DFT results

Formula & Symmetry & Case & Functional & Remark & ¹⁷O hyperfine coupling (Axx + Ayy + Azz)/3 [MHz] & ¹⁷O anisotropic HFCC A_aniso (A∥ = A_iso + 2A_aniso) [MHz] & ¹⁷O quadrupolar coupling constant CQ [MHz] & Voronoi spin population of the atom [electrons] \\
\hline
monoclinic HfO2 & P21/c & In on Hf's site next to Sc on Hf's site, charge -1, spin 1/2, about C1 symmetry, nucleus: O with 2 Hf at 2.05 to 2.07 Å and 1 Sc at 2.15 Å, 2.4 Å from the atom with the most spin & DD-PBE0 on HSE06 geometries & a lower, rearranged state exists & -38.7 & -35.8 & -3.46 & 0.218 \\